First-principles data

| compound | system | functional | result |
|---|---|---|---|
| isolated Mn⁰–Te⁰ atom pair | lowest electronic state found | scalar-relativistic r2SCAN | ΔE from the lowest to the next-lowest electronic configuration found at R = 0.35 Å 0.56 eV; ΔE from the lowest to the next-lowest electronic configuration found at R = 0.4 Å 0.53 eV; ΔE from the lowest to the next-lowest electronic configuration found at R = 0.45 Å 0.88 eV; ΔE from the lowest to the next-lowest electronic configuration found at R = 0.6 Å 0.90 eV; ΔE from the lowest to the next-lowest electronic configuration found at R = 0.8 Å 0.42 eV; ΔE from the lowest to the next-lowest electronic configuration found at R = 1 Å 0.18 eV |
| isolated Se⁰–Re⁰ atom pair | lowest electronic state found | scalar-relativistic r2SCAN | ΔE from the lowest to the next-lowest electronic configuration found at R = 0.35 Å 0.61 eV; ΔE from the lowest to the next-lowest electronic configuration found at R = 0.4 Å 0.35 eV; ΔE from the lowest to the next-lowest electronic configuration found at R = 0.5 Å 0.41 eV; ΔE from the lowest to the next-lowest electronic configuration found at R = 0.9 Å 0.98 eV; ΔE from the lowest to the next-lowest electronic configuration found at R = 1 Å 0.77 eV; ΔE from the lowest to the next-lowest electronic configuration found at R = 1.1 Å 0.90 eV |
| an isolated pair of neutral He and Te atoms | lowest electronic state found | scalar-relativistic r2SCAN | ΔE from the lowest to the next-lowest electronic configuration found at R = 3 Å 0.09 eV |
| an isolated pair of neutral Cl and Mn atoms | lowest electronic state found | scalar-relativistic r2SCAN | ΔE from the lowest to the next-lowest electronic configuration found at R = 1.6 Å 0.63 eV; ΔE from the lowest to the next-lowest electronic configuration found at R = 1.8 Å 0.13 eV; ΔE from the lowest to the next-lowest electronic configuration found at R = 2 Å 0.57 eV |
| an isolated pair of neutral Al and I atoms | lowest electronic state found | scalar-relativistic r2SCAN | ΔE from the lowest to the next-lowest electronic configuration found at R = 1 Å 0.64 eV; ΔE from the lowest to the next-lowest electronic configuration found at R = 1.1 Å 0.85 eV |
| an isolated pair of neutral Cu and Cs atoms | lowest electronic state found | scalar-relativistic r2SCAN | ΔE from the lowest to the next-lowest electronic configuration found at R = 0.5 Å 0.97 eV; ΔE from the lowest to the next-lowest electronic configuration found at R = 0.6 Å 0.55 eV; ΔE from the lowest to the next-lowest electronic configuration found at R = 0.7 Å 0.09 eV; ΔE from the lowest to the next-lowest electronic configuration found at R = 0.8 Å 0.45 eV; ΔE from the lowest to the next-lowest electronic configuration found at R = 0.9 Å 0.86 eV; ΔE from the lowest to the next-lowest electronic configuration found at R = 1.2 Å 0.93 eV |
| isolated Br⁰–Hg⁰ atom pair | lowest electronic state found | scalar-relativistic r2SCAN | ΔE from the lowest to the next-lowest electronic configuration found at R = 0.35 Å 0.30 eV; ΔE from the lowest to the next-lowest electronic configuration found at R = 0.4 Å 0.44 eV; ΔE from the lowest to the next-lowest electronic configuration found at R = 0.45 Å 0.67 eV; ΔE from the lowest to the next-lowest electronic configuration found at R = 0.5 Å 0.36 eV; ΔE from the lowest to the next-lowest electronic configuration found at R = 0.6 Å 0.90 eV |
| an isolated pair of neutral Cr and Ni atoms | lowest electronic state found | scalar-relativistic r2SCAN | ΔE from the lowest to the next-lowest electronic configuration found at R = 0.25 Å 0.64 eV; ΔE from the lowest to the next-lowest electronic configuration found at R = 0.3 Å 0.29 eV; ΔE from the lowest to the next-lowest electronic configuration found at R = 0.5 Å 0.05 eV; ΔE from the lowest to the next-lowest electronic configuration found at R = 0.6 Å 0.41 eV; ΔE from the lowest to the next-lowest electronic configuration found at R = 0.7 Å 0.92 eV; ΔE from the lowest to the next-lowest electronic configuration found at R = 0.8 Å 0.67 eV |
| isolated B⁰–Ta⁰ atom pair | lowest electronic state found | scalar-relativistic r2SCAN | ΔE from the lowest to the next-lowest electronic configuration found at R = 0.15 Å 0.77 eV; ΔE from the lowest to the next-lowest electronic configuration found at R = 0.2 Å 0.23 eV; ΔE from the lowest to the next-lowest electronic configuration found at R = 0.25 Å 0.33 eV; ΔE from the lowest to the next-lowest electronic configuration found at R = 0.3 Å 0.97 eV; ΔE from the lowest to the next-lowest electronic configuration found at R = 0.35 Å 0.92 eV; ΔE from the lowest to the next-lowest electronic configuration found at R = 0.4 Å 0.83 eV |
| isolated Rb⁰–Au⁰ atom pair | lowest electronic state found | scalar-relativistic r2SCAN | ΔE from the lowest to the next-lowest electronic configuration found at R = 0.9 Å 0.95 eV |
| isolated K⁰–La⁰ atom pair | lowest electronic state found | scalar-relativistic r2SCAN | ΔE from the lowest to the next-lowest electronic configuration found at R = 0.25 Å 0.94 eV; ΔE from the lowest to the next-lowest electronic configuration found at R = 0.45 Å 0.79 eV; ΔE from the lowest to the next-lowest electronic configuration found at R = 0.5 Å 0.47 eV; ΔE from the lowest to the next-lowest electronic configuration found at R = 0.6 Å 0.28 eV; ΔE from the lowest to the next-lowest electronic configuration found at R = 1 Å 0.33 eV; ΔE from the lowest to the next-lowest electronic configuration found at R = 1.1 Å 0.04 eV |
| isolated I⁰–Bi⁰ atom pair | lowest electronic state found | scalar-relativistic r2SCAN | ΔE from the lowest to the next-lowest electronic configuration found at R = 1.3 Å 1 eV |
| isolated B⁰–Pt⁰ atom pair | lowest electronic state found | scalar-relativistic r2SCAN | ΔE from the lowest to the next-lowest electronic configuration found at R = 0.2 Å 0.14 eV; ΔE from the lowest to the next-lowest electronic configuration found at R = 0.25 Å 0.06 eV; ΔE from the lowest to the next-lowest electronic configuration found at R = 0.3 Å 0.31 eV; ΔE from the lowest to the next-lowest electronic configuration found at R = 0.35 Å 0.87 eV |
| isolated N⁰–Cr⁰ atom pair | lowest electronic state found | scalar-relativistic r2SCAN | ΔE from the lowest to the next-lowest electronic configuration found at R = 0.6 Å 0.57 eV; ΔE from the lowest to the next-lowest electronic configuration found at R = 0.7 Å 0.35 eV |
| isolated N⁰–Au⁰ atom pair | lowest electronic state found | scalar-relativistic r2SCAN | ΔE from the lowest to the next-lowest electronic configuration found at R = 0.35 Å 0.87 eV; ΔE from the lowest to the next-lowest electronic configuration found at R = 0.4 Å 0.15 eV; ΔE from the lowest to the next-lowest electronic configuration found at R = 0.45 Å 0.88 eV; ΔE from the lowest to the next-lowest electronic configuration found at R = 0.5 Å 0.54 eV; ΔE from the lowest to the next-lowest electronic configuration found at R = 0.9 Å 0.93 eV; ΔE from the lowest to the next-lowest electronic configuration found at R = 1 Å 0.92 eV |
| an isolated pair of neutral P and Tl atoms | lowest electronic state found | scalar-relativistic r2SCAN | ΔE from the lowest to the next-lowest electronic configuration found at R = 0.25 Å 0.49 eV; ΔE from the lowest to the next-lowest electronic configuration found at R = 0.3 Å 0.39 eV; ΔE from the lowest to the next-lowest electronic configuration found at R = 0.35 Å 0.10 eV; ΔE from the lowest to the next-lowest electronic configuration found at R = 0.4 Å 0.05 eV; ΔE from the lowest to the next-lowest electronic configuration found at R = 0.45 Å 0.07 eV; ΔE from the lowest to the next-lowest electronic configuration found at R = 0.5 Å 0.12 eV |